Q: What does r2SCAN give for C_O in ferroelectric orthorhombic hafnium dioxide (on O bonded to 4 Hf at 2.18 Å on average, magnetization 0 μB per cell at charge +6 and 1 μB per cell at charge +5, not the lowest-energy form at charge +5) (remark: it has rearranged away from the named sites; one charge is never the lowest (negative U); an unsure charge correction; a lower structure may be missing; such barriers missed their lab check, and real ones can be far lower)?
A: The classical capture barrier from the configuration-coordinate curves (hole capture at charge +5) is 1.03 eV.